Computed values

S substituting for Cu at the metastable form of the coincidence interface of Al-terminated θ-CuAl2(001) with Ta-terminated WC-type TaN(0001), substituting for Cu 2.1 Å from the interface plane, one solute atom per 1.08 nm², matched at 3:15 surface cells, rotated by 15°, TaN strained by 0.1% and -3.7% | r2SCAN (remark: not checked against measurements; an idealized interface, with no sites tried inside the TaN; the clean interface may be only metastable) | segregation energy from its most stable form, off the lattice sites beside an empty Cu site, in bulk CuAl2 (negative if bound): -1.19 eV
Cl substituting for Cu at the coincidence interface of Al-terminated θ-CuAl2(001) with Ti(0001), one solute atom per 1.08 nm², matched at 3:15 surface cells, rotated by 15°, Ti strained by 0.1% and -3.6% | PBEsol (remark: not checked against measurements; an idealized interface, with no sites tried inside the Ti; the partner has distorted; may depend strongly on the coverage; the interface was relaxed in a higher electronic state; the solute relaxes over 1 Å off that site) | segregation energy from its most stable form, off the lattice sites beside an empty Cu site, in bulk CuAl2 (negative if bound) (most stable site): -2.48 eV